tantalum gold carbide Ta₆Au₇C₄ (R3m); r2SCAN meta-GGA; volumetric mass density 16.56 g/cm3; E_compound − E_competing phases 3 meV per atom; crystal binding energy relative to isolated atoms 6.42 eV per atom; DOS at the Fermi level 0.36 per eV per atom
sodium copper aluminum silicide Na₂CuAl₄Si₂ (I4/mmm); r2SCAN meta-GGA; volumetric mass density 2.69 g/cm3; E_compound − E_competing phases -6 meV per atom; crystal binding energy relative to isolated atoms 3.48 eV per atom; DOS at the Fermi level 0.19 per eV per atom
ordered Ga₀.₅Al₀.₅F₃ (Fm-3m); r2SCAN meta-GGA; volumetric mass density 3.51 g/cm3; E_compound − E_competing phases 24 meV per atom; crystal binding energy relative to isolated atoms 4.83 eV per atom
actinium ruthenium germanide AcRu₂Ge₂ (Fddd); r2SCAN meta-GGA; volumetric mass density 9.19 g/cm3; E_compound − E_competing phases 34 meV per atom; crystal binding energy relative to isolated atoms 5.44 eV per atom; DOS at the Fermi level 0.48 per eV per atom